Simulation summary

When a tungsten-on-germanium substitution (W_Ge) in rutile GeO2 (most stable geometry for each charge state) is calculated with r²SCAN (remark: not checked against measurements), the charge-state +1 relaxation volume, Fermi level pinned to the valence band edge is 5.9 Å^3 and the ΔV_rel (q = +1, E_F = E_C) is 14.2 Å^3.